r²SCAN+rVV10//rev-vdW-DF2 gives the conversion of adsorbed CCHCCHO and adsorbed oxygen into adsorbed CCHCCO and adsorbed OH on Ru(10-11) (remark: not checked against measurements) an energy change of the surface reaction, each species adsorbed on its own of 0.46 eV.

r²SCAN+rVV10//rev-vdW-DF2 gives the reaction Al(CH3)3F* + MoO2F* → Al(CH3)2F* + MoO2(CH3)F* on Mo(110) (remark: this method puts whole depositions too far uphill; a pose with a barely broken bond is lower) an energy change of the surface reaction, each species adsorbed on its own of -0.54 eV.